Calculated properties

[r²SCAN+rVV10] C10H11NO2 in P-1: me* (DOS) = 6.7 m₀, effective DOS Nc (T = 300 K) = 4.3e+20 cm^-3, gap to the next-higher conduction band = 0.08 eV, effective mass of holes = 5.1 m₀, DOS effective mass m*_DOS (holes) = 5.8 m₀, effective density of states for holes at room temperature = 3.5e+20 cm^-3